Calculated properties

r²SCAN gives ZrTa2Al4 (space group I4/mmm) a phonon cutoff energy of 54 meV.
r²SCAN gives LaIn3 (space group Pm-3m) a phonon cutoff energy of 18 meV.
PBEsol on HSE06 bands predicts that holes in h-BN (space group P63/mmc) has a phonon cutoff energy of 203 meV.
PBEsol+SOC predicts that Heusler LiNi2Sn has a phonon cutoff energy of 51 meV.
r²SCAN predicts that Co3Al3Si4 (space group Im-3m) has a phonon cutoff energy of 56 meV.
r²SCAN gives Mg2PtAg (space group Fm-3m) a phonon cutoff energy of 37 meV.
PBEsol+SOC gives Ca2IrPdZn (space group Imm2) a phonon cutoff energy of 30 meV.
PBEsol on HSE06 bands+SOC gives valence-band holes in zinc-blende beryllium monosulfide (space group F-43m) (remark: The power factor isn't converged with the carriers' mesh of wavevectors) a phonon cutoff energy of 83 meV.
r²SCAN predicts that La3NiPt2In3 (space group P-62m) has a phonon cutoff energy of 24 meV.
r²SCAN predicts that ErCo2B2 (space group I4/mmm) has a phonon cutoff energy of 79 meV.
PBEsol+SOC predicts that Sc4Bi3Se (space group Cmmm) has a phonon cutoff energy of 29 meV.
r²SCAN gives MgZn2-type YbMg2 a phonon cutoff energy of 38 meV.